With transition-state theory on rev-vdW-DF2//r²SCAN+rVV10 (no better than guessing on published processes), we obtain for the initial uptake of bis(ethylbenzene)molybdenum after the inhibitor aniline (100 Pa; a full layer wherever it stays) on bare TiN(100) versus amorphous SiO2 with 4.1 OH per nm² (precursor at 10 Pa) (remark: this method missed its lab check on sticking probabilities; first steps on ideal surfaces, not a film's selectivity; one patch of a glass that a learned potential made; the limits are for a further step that takes 1 s or no time; the slab has a lower form; this approach missed its lab check on selectivity; uptake on SiO2 is rough; uptake on TiN(100) may be too low) a lower end of the estimated range of log10 of the TiN(100) versus SiO<sub>2</sub> uptake-rate ratio at 150 °C of -45.5, a lower end of the estimated range of log10 of the TiN(100) versus SiO<sub>2</sub> uptake-rate ratio at 250 °C of -36.8, a lower end of the estimated range of log10 of the TiN(100) versus SiO<sub>2</sub> uptake-rate ratio at 350 °C of -30.9, an upper end of the estimated range of log10 of the TiN(100)-to-SiO<sub>2</sub> uptake rate ratio at 150 °C of -43.2, an upper end of the estimated range of log10 of the TiN(100)-to-SiO<sub>2</sub> uptake rate ratio at 250 °C of -32.3 and an upper end of the estimated range of log10 of the TiN(100)-to-SiO<sub>2</sub> uptake rate ratio at 350 °C of -24.8.